With optB88-vdW//rev-vdW-DF2, we obtain for the surface reaction Si₃H₈_ad → SiH₃SiHSiH₃_ad + H_ad on Si-terminated NbSi₂(101̄2) in the presence of 9.1 coadsorbed Cl per nm² (supercell area of 1.53 nm²) (remark: the same calculation in rev-vdW-DF2 missed its lab check on clean surfaces' barriers; the surface itself rearranges; the layer rearranges into a lower form than its reference; the layer rearranges into a higher form than its reference, and a lower one may exist; the layer has a lower arrangement that the search missed; the barrier may be too high, as the path starts above the reactants' lowest state; the search may have missed a lower arrangement of the layer; may include a further rebuilding of the surface) a reverse activation barrier from the separately adsorbed products of 2.16 eV.
Calculations on the reaction AlH(CH3)2* → Al(CH3)2* + H* on Al-terminated γ-TiAl(110) precovered with 17.5 F per nm² (supercell area of 1.37 nm²) with rev-vdW-DF2 (remark: this method missed its lab check on clean surfaces' barriers; the surface itself rearranges; the layer has a lower arrangement that the search missed; the barrier may be too high, as the path starts above the reactants' lowest state; the layer rearranges into a higher form than its reference, and a lower one may exist; the search may have missed a lower arrangement of the layer; may include a further rebuilding of the surface) yield a reverse activation barrier from the separately adsorbed products of 1.93 eV.
With optB88-vdW//rev-vdW-DF2, we obtain for the reaction SiH2Cl2* → SiH2Cl* + Cl* on Si-terminated CoSi2(111) precovered with 9.0 Cl per nm² (1.12 nm² cell) (remark: the same calculation in rev-vdW-DF2 missed its lab check on clean surfaces' barriers; the surface itself rearranges; the layer rearranges into a higher form than its reference, and a lower one may exist; the barrier may be too high, as the path starts above the reactants' lowest state; may include a further rebuilding of the surface) a reverse activation barrier from the separately adsorbed products of 2.19 eV.
Calculations on the elementary step Si₂H₆(ads) → SiH₃SiH₂(ads) + H(ads) on CH₂CHCH₂-precovered (2.9 nm⁻²) δ-Ni₂Si(100) with Ni termination, indexed in the b < a < c setting (supercell area of 1.05 nm²) with rev-vdW-DF2 (remark: this method missed its lab check on clean surfaces' barriers; the layer rearranges into a higher form than its reference, and a lower one may exist; an adsorbate has partly split) yield a reverse activation barrier from the separately adsorbed products of 0.30 eV.